Computed values

monoclinic ZrCl4 (P2/c)
functional: GGA-PBEsol
computed E_gap: 3.5 eV

trigonal TiHfS4 (P-3m1), uniaxial strain ∥ [0001]: -1.2%
functional: PET-MAD-S 1.6+D3(BJ) (machine-learned potential)
cell volume per atom: 21 Å3/atom

La4Ti3O12 (R-3), -1.5% biaxial strain in the (0001) plane
functional: GGA-PBEsol
conduction-band effective mass: 1.67 m₀

hexagonal FeNi (P-6m2), +1.5% shear deformation between [1-100] and [0001]
functional: GGA-PBEsol
mean NN distance: 2.471 angstrom
shortest bond length from Fe to its first coordination sphere: 2.471 angstrom
distance from Fe to its farthest first-shell neighbor: 2.506 angstrom

monoclinic Ge3Si5 (Cm), uniaxial strain ∥ [100]: -0.75%
functional: GFN1-xTB (tight binding)
remark: doubtful: the gap is so narrow that the bands may be inverted
conduction-band effective mass: 0.29 m₀

monoclinic VMnO4 (P21/c), biaxially strained by +2.4% in the (010) plane
functional: GGA-PBE
total magnetic moment per atom: 0.7 Bohr magnetons per atom

orthorhombic Ni2LuLaO6 (Imm2), magnetic moments reversed on every other (110) plane
functional: GGA-PBEsol
remark: doubtful
largest atomic spin magnetic moment: 0.001 Bohr magnetons
spin polarisation in the vicinity of the Fermi level: -17.36 %

rhombohedral Y2O3 (R-3c), biaxially strained by +0.75% in the (0001) plane
functional: GGA-PBEsol
strain-induced change in total energy: 1.560 meV atom⁻¹
average of the two in-plane principal stresses (tension taken as positive): 2.328 GPa